First-principles data

orthorhombic InGaS3 in Cmc2_1 by r2SCAN+rVV10 and r2SCAN → largest longitudinal e 0.24 C/m², size of hydrostatic d 0.7 pC/N, largest thickness coupling k2 0.4 %, largest clamped film e31f 0.20 C/m², largest harvesting figure 0.5 GPa
monoclinic ordered Mg0.25Zn0.75S in Pm by r2SCAN → largest longitudinal e 0.28 C/m², largest longitudinal d 3.6 pC/N, largest shear d 6.7 pC/N, size of hydrostatic d 0.4 pC/N, largest longitudinal g 49.8 mV m/N, largest thickness coupling k2 0.8 %
orthorhombic Ba3P4 in Fdd2 by r2SCAN+rVV10 and r2SCAN → largest longitudinal e 0.17 C/m², largest longitudinal d 1.8 pC/N, largest shear d 2.5 pC/N, size of hydrostatic d 3.0 pC/N, largest longitudinal g 15.3 mV m/N, largest thickness coupling k2 0.3 %
monoclinic KSbB2O6 in Cc by r2SCAN → largest longitudinal e 0.31 C/m², largest longitudinal d 3.7 pC/N, size of hydrostatic d 0.7 pC/N, largest longitudinal g 55.5 mV m/N, largest thickness coupling k2 1.3 %, largest shear thickness coupling k2 1.7 %